Simulation summary

At the ωB97M-V//ωB97X-D3(BJ) level, dissociative electron ionisation of an isolated InI molecule into In⁺, neutral I and 2 outgoing electrons (remark: not checked against measurements) shows a thermodynamic threshold (T = 0 K) of 8.88 eV.

At the r²SCAN+rVV10 level, a S adatom on Mo(110) shows a shortest distance to an Mo atom at the transition state of the lowest-barrier hop of 2.35 Å, a height above the topmost atom of the clean surface at the saddle point of the lowest-barrier hop of 1.88 Å, a q$_{Bader}$(TS), lowest-barrier hop of -0.84 e and a magnitude of the adatom's Hirshfeld spin moment at the transition state of the lowest-barrier hop of 0.00 μB.